According to DFT-r2SCAN, a two-dimensional structure of CuBi2S4 (on the lattice of MnBi2S4) has a density of states within about 0.2 eV of the Fermi energy of 0.512 states/eV per atom.